DFT results

According to r2SCAN+rVV10, C2H6Br2SSe in #14 has a band centre from the valence band top (filled shells, Br 4p) of -1.48 eV. At the r2SCAN+rVV10 level, GaPoCl in #58 shows a band centre from the valence band top (filled shells, Cl 3p) of -2.95 eV.